First-principles data

crystal	case	functional	remark	¹⁷O C_Q [MHz]	quadrupolar asymmetry parameter ηQ
amorphous InGaZnO4 generated with a cooling rate of 3 K/ps	O atom (bonded to 1 In, 2 Ga and 1 Zn; 3.19 Å from the defect) at an O vacancy holding one H (charge +1; as H on metal; the missing O was bonded to 2 Ga and 2 Zn; nearest metals Zn at 1.6 Å, Zn at 2.2 Å, Ga at 2.3 Å, Ga at 2.6 Å and Ga at 3.5 Å)	r2SCAN	such values missed their lab check; a learned potential made the glass	-1.78	0.69